amorphous Ti<sub>0.3333</sub>O<sub>0.6667</sub>, Ru<sub>Ti</sub>, mean of the individual site values / HSE06 (remark: this method failed its lab check; a learned potential made the glass) / transition level above valence band (-1/-2): 3.40 eV / transition level below conduction band (-1/-2): 0.84 eV
amorphous Zr<sub>0.1818</sub>Al<sub>0.1818</sub>O<sub>0.6364</sub>, P<sub>O</sub>, mean of the individual site values / HSE06 (remark: this method failed its lab check; a learned potential made the glass) / transition level above valence band (+1/0): 3.96 eV / transition level below conduction band (+1/0): 1.32 eV / transition level above valence band (0/-1): 2.89 eV / transition level below conduction band (0/-1): 2.38 eV / transition level above valence band (+1/-1): 3.42 eV / transition level below conduction band (+1/-1): 1.85 eV
amorphous Hf<sub>0.3333</sub>O<sub>0.6667</sub>, v<sub>O</sub>, mean of the individual site values / r²SCAN (remark: the same calculation in HSE06 failed its lab check; a learned potential made the glass) / transition level above valence band (+2/-1): 3.73 eV
amorphous Zr<sub>0.3333</sub>O<sub>0.6667</sub>, Bi<sub>Zr</sub>, mean of the individual site values / HSE06 (remark: this method failed its lab check; a learned potential made the glass) / transition level above valence band (+1/0): 1.90 eV / transition level below conduction band (+1/0): 3.31 eV / transition level above valence band (0/-1): 1.53 eV / transition level below conduction band (0/-1): 3.68 eV / transition level above valence band (-1/-2): 4.73 eV / transition level below conduction band (-1/-2): 0.48 eV
amorphous Ge<sub>0.3333</sub>O<sub>0.6667</sub>, H<sub>i</sub>, mean of the individual site values / HSE06 (remark: this method failed its lab check; a learned potential made the glass) / transition level above valence band (+1/0): 4.28 eV / transition level below conduction band (+1/0): 0.95 eV / transition level above valence band (0/-1): 3.94 eV / transition level below conduction band (0/-1): 1.28 eV / transition level above valence band (+1/-1): 4.11 eV / transition level below conduction band (+1/-1): 1.11 eV
amorphous Si<sub>0.4</sub>N<sub>0.4</sub>O<sub>0.2</sub>, Ni<sub>Si</sub>, mean of the individual site values / r²SCAN (remark: the same calculation in HSE06 failed its lab check in oxides; a learned potential made the glass) / transition level above valence band (+1/0): -0.14 eV / transition level above valence band (0/-1): 0.78 eV / transition level above valence band (-1/-2): 1.93 eV
amorphous Sr<sub>0.2</sub>Ti<sub>0.2</sub>O<sub>0.6</sub>, Cl<sub>O</sub>, mean of the individual site values / r²SCAN (remark: the same calculation in HSE06 failed its lab check; a learned potential made the glass) / transition level above valence band (+1/0): 3.17 eV / transition level above valence band (0/-1): 3.53 eV / transition level above valence band (+1/-1): 3.35 eV
amorphous Si–N (42.9 at.% Si and 57.1 at.% N), F<sub>N</sub>, mean of the individual site values / HSE06 (remark: this method failed its lab check in oxides; a learned potential made the glass) / transition level above valence band (+2/0): 1.10 eV / transition level below conduction band (+2/0): 3.11 eV